Calculated properties

[transition-state theory on rev-vdW-DF2//r2SCAN+rVV10] amorphous SiO2 with 4.1 OH per nm², reaction O-H* + RuO4 → O-RuO3(OH)* at a full inhibitor layer of benzotriazole (bound by benzotriazole + OH* → C6H4N3* + H2O; 2.1 per nm²), 1.45 nm² cell, gas at 10 Pa (remark: not checked against measurements; one patch of a glass that a learned potential made; the product can fall back, so it assumes a further step that takes 1 s; the slab has a lower form; with estimated vibrations): log10 of net reaction events per site per second at 150 °C, disregarding competing reactions = -22.6, log10 of net reaction events per site per second at 250 °C, disregarding competing reactions = -20.6, log10 of net reaction events per site per second at 350 °C, disregarding competing reactions = -19.2